amorphous In-Ga-Zn-O (In:Ga:Zn = 5:1:6), O atom (bonded to 4 In; 2.89 Å from the defect) at an O vacancy holding one H (charge +1; as H on metal; the missing O was bonded to 2 In and 2 Zn; nearest metals Zn at 1.7 Å, In at 2.0 Å, In at 2.6 Å, Zn at 2.8 Å and Zn at 3.0 Å) by LAK on r²SCAN geometries (remark: such values missed their lab check; a learned potential made the glass; the sign means little, as η is near 1) => nuclear quadrupole coupling constant C_Q of ¹⁷O -3.15 MHz
amorphous In-Ga oxide (In:Ga = 1:1), O atom (bonded to 2 In and 1 Ga at 1.80 to 2.18 Å), defect-free, quenched sample 5 by r²SCAN with semicore states (remark: such values missed their lab check; a learned potential made the glass) => nuclear quadrupole coupling constant C_Q of ¹⁷O 4.51 MHz
amorphous In-Ga-Zn-O (In:Ga:Zn = 1:4:1), O atom (neighbours Ga at 1.84 Å (which has 4 O), Ga at 1.86 Å (4 O), Zn at 2.01 Å (4 O); 2.18 Å from the defect) at an O vacancy (charge +2; the missing O was bonded to 2 Ga and 1 Zn; nearest metals Ga at 2.0 Å, Ga at 2.3 Å, Ga at 2.6 Å, Zn at 2.7 Å and In at 3.4 Å) by r²SCAN (remark: such values missed their lab check; a learned potential made the glass; includes a lasting rearrangement of the glass) => nuclear quadrupole coupling constant C_Q of ¹⁷O 3.82 MHz, quadrupole asymmetry parameter η 0.25
amorphous oxide of In and Ga in the atomic ratio 1:5, O atom (bonded to 1 In and 2 Ga; 3.97 Å from the defect) at interstitial H (charge +1; as a hydroxyl; nearest metals Ga at 2.4 Å, Ga at 2.6 Å, Ga at 2.9 Å, Ga at 2.9 Å and In at 3.1 Å) by r²SCAN (remark: such values missed their lab check; a learned potential made the glass; includes a lasting rearrangement of the glass) => nuclear quadrupole coupling constant C_Q of ¹⁷O 5.37 MHz, quadrupole asymmetry parameter η 0.33
amorphous oxide of Ga and Zn in the atomic ratio 1:5, O atom (bonded to 4 Zn; 2.90 Å from the defect) at interstitial H (charge -1; as a hydroxyl; nearest metals Zn at 2.4 Å, Zn at 2.5 Å, Zn at 2.6 Å, Zn at 2.6 Å and Zn at 2.8 Å) by r²SCAN (remark: such values missed their lab check; a learned potential made the glass; it may ionize in a larger cell; metals trap two of the electrons, and in HSE06 such forms are almost never as stable as charge +1; includes a lasting rearrangement of the glass) => nuclear quadrupole coupling constant C_Q of ¹⁷O -1.35 MHz, quadrupole asymmetry parameter η 0.71
amorphous In-Ga-Zn-O (In:Ga:Zn = 2:3:1), O atom (bonded to 2 In and 2 Zn; 3.14 Å from the defect) at an O vacancy with one H 2.5 Å away (charge -1; as H on metal; the missing O was bonded to 2 Ga and 1 Zn; the metals nearest to the vacant site are Ga at 1.4 Å, Zn at 1.6 Å, Ga at 2.9 Å, Ga at 3.4 Å and Zn at 3.4 Å) by r²SCAN (remark: such values missed their lab check; a learned potential made the glass; metals trap two of the electrons, and in HSE06 such forms are almost never as stable as charge +1) => nuclear quadrupole coupling constant C_Q of ¹⁷O -2.26 MHz, quadrupole asymmetry parameter η 0.41
amorphous In-Ga oxide (In:Ga = 1:2), O atom (bonded to 3 Ga; 2.72 Å from the defect) at interstitial H (charge -1; as H on metal; nearest metals Ga at 1.5 Å, Ga at 2.5 Å, Ga at 3.0 Å, Ga at 3.1 Å and Ga at 3.3 Å) by r²SCAN (remark: such values missed their lab check; a learned potential made the glass; usually not the lowest form at this charge) => nuclear quadrupole coupling constant C_Q of ¹⁷O 5.69 MHz, quadrupole asymmetry parameter η 0.22
amorphous oxide of Ga and Zn in the atomic ratio 2:1, O atom (bonded to 1 Ga and 2 Zn at 1.80 to 1.97 Å), undefected host, quenched structure no. 7 by LAK on r²SCAN geometries (remark: such values missed their lab check; a learned potential made the glass) => nuclear quadrupole coupling constant C_Q of ¹⁷O 3.99 MHz
amorphous In-Ga-Zn-O (In:Ga:Zn = 2:1:3), O atom (neighbours Zn at 1.92 Å (which has 4 O), Zn at 2.00 Å (4 O), Zn at 2.16 Å (4 O), In at 2.16 Å (5 O); 2.33 Å from the defect) at an O vacancy holding one H (charge +1; as H on metal; the missing O was bonded to 3 In and 1 Zn; nearest metals In at 2.0 Å, Zn at 2.3 Å, In at 2.4 Å, In at 2.5 Å and Zn at 2.8 Å) by r²SCAN (remark: such values missed their lab check; a learned potential made the glass) => nuclear quadrupole coupling constant C_Q of ¹⁷O 1.67 MHz, quadrupole asymmetry parameter η 0.62
amorphous oxide of In and Zn in the atomic ratio 1:2, O atom (bonded to 1 In and 3 Zn; 2.92 Å from the defect) at interstitial H (charge -1; as a hydroxyl; nearest metals Zn at 2.2 Å, In at 2.5 Å, Zn at 2.5 Å, Zn at 2.6 Å and Zn at 2.7 Å) by r²SCAN (remark: such values missed their lab check; a learned potential made the glass; it may ionize in a larger cell; metals trap two of the electrons, and in HSE06 such forms are almost never as stable as charge +1; includes a lasting rearrangement of the glass) => nuclear quadrupole coupling constant C_Q of ¹⁷O -1.54 MHz, quadrupole asymmetry parameter η 0.75
amorphous In-Ga-Zn-O (In:Ga:Zn = 4:1:1), O atom (bonded to 2 In, 1 Ga and 1 Zn; 3.07 Å from the defect) at an O vacancy (charge +2; the missing O was bonded to 3 In; nearest metals In at 2.3 Å, In at 2.4 Å, In at 2.8 Å, In at 3.6 Å and In at 3.6 Å) by HSE06 on r²SCAN geometries (remark: such values missed their lab check; a learned potential made the glass; includes a lasting rearrangement of the glass) => nuclear quadrupole coupling constant C_Q of ¹⁷O -3.76 MHz
amorphous oxide of Ga and Zn in the atomic ratio 1:1, O atom (bonded to 3 Ga and 1 Zn; 2.52 Å from the defect) at an O vacancy (charge +2; the missing O was bonded to 2 Ga and 1 Zn; nearest metals Zn at 1.8 Å, Ga at 2.0 Å, Ga at 2.4 Å, Ga at 3.0 Å and Zn at 3.2 Å) by r²SCAN (remark: such values missed their lab check; a learned potential made the glass) => nuclear quadrupole coupling constant C_Q of ¹⁷O 4.26 MHz, quadrupole asymmetry parameter η 0.52
amorphous oxide of Ga and Zn in the atomic ratio 5:1, O atom (neighbours Ga at 1.85 Å (which has 5 O), Ga at 1.87 Å (4 O), Ga at 2.02 Å (5 O); 1.45 Å from the defect) at an O vacancy (charge +2; the missing O was bonded to 3 Ga; nearest metals Ga at 1.8 Å, Ga at 2.0 Å, Ga at 2.4 Å, Ga at 3.2 Å and Ga at 3.2 Å) by HSE06 on r²SCAN geometries (remark: such values missed their lab check; a learned potential made the glass) => nuclear quadrupole coupling constant C_Q of ¹⁷O 6.06 MHz, quadrupole asymmetry parameter η 0.15
amorphous oxide of In and Zn in the atomic ratio 2:1, O atom (bonded to 3 In and 1 Zn; 2.96 Å from the defect) at interstitial H (charge -1; as H on metal; nearest metals Zn at 1.6 Å, Zn at 2.4 Å, In at 2.7 Å, In at 3.3 Å and In at 3.4 Å) by LAK on r²SCAN geometries (remark: such values missed their lab check; a learned potential made the glass; usually not the lowest form at this charge) => nuclear quadrupole coupling constant C_Q of ¹⁷O 0.73 MHz
amorphous oxide of In and Ga in the atomic ratio 2:1, O atom (bonded to 2 In and 2 Ga; 3.07 Å from the defect) at an O vacancy (charge 0; the missing O was bonded to 4 In; nearest metals In at 1.7 Å, In at 1.9 Å, In at 2.3 Å, In at 2.4 Å and Ga at 3.5 Å) by r²SCAN (remark: such values missed their lab check; a learned potential made the glass; it may ionize in a larger cell) => nuclear quadrupole coupling constant C_Q of ¹⁷O 2.29 MHz, quadrupole asymmetry parameter η 0.25
amorphous oxide of In and Zn in the atomic ratio 1:5, O atom (bonded to 4 Zn; 2.96 Å from the defect) at an O vacancy holding one H (charge +1; as H on metal; the missing O was bonded to 2 In and 1 Zn; nearest metals Zn at 2.0 Å, In at 2.1 Å, In at 2.5 Å, Zn at 2.8 Å and Zn at 3.2 Å) by LAK on r²SCAN geometries (remark: such values missed their lab check; a learned potential made the glass) => nuclear quadrupole coupling constant C_Q of ¹⁷O -2.35 MHz
amorphous oxide of Ga and Zn in the atomic ratio 1:2, O atom (bonded to 4 Zn; 3.41 Å from the defect) at an O vacancy (charge 0; the missing O was bonded to 1 Ga and 3 Zn; nearest metals Zn at 1.4 Å, Ga at 1.7 Å, Zn at 1.9 Å, Zn at 2.4 Å and Zn at 3.4 Å) by r²SCAN (remark: such values missed their lab check; a learned potential made the glass) => nuclear quadrupole coupling constant C_Q of ¹⁷O 3.88 MHz, quadrupole asymmetry parameter η 0.48
amorphous In-Ga-Zn-O (In:Ga:Zn = 3:2:1), O atom (bonded to 2 In and 2 Zn at 1.93 to 2.29 Å) (the higher in coupling of 2 such), undefected host, quenched structure no. 7 by LAK on r²SCAN geometries (remark: such values missed their lab check; a learned potential made the glass) => nuclear quadrupole coupling constant C_Q of ¹⁷O 2.27 MHz
amorphous In-Zn oxide (In:Zn = 1:3), O atom (bonded to 4 Zn; 3.17 Å from the defect) at an O vacancy with one H 2.2 Å away (charge -1; as H on metal; the missing O was bonded to 1 In and 3 Zn; the metals nearest to the vacant site are Zn at 1.6 Å, In at 1.9 Å, Zn at 2.1 Å, Zn at 2.2 Å and Zn at 3.2 Å) by r²SCAN (remark: such values missed their lab check; a learned potential made the glass; the structure isn't a minimum in HSE06; it may ionize in a larger cell; metals trap two of the electrons, and in HSE06 such forms are almost never as stable as charge +1) => nuclear quadrupole coupling constant C_Q of ¹⁷O 3.13 MHz, quadrupole asymmetry parameter η 0.59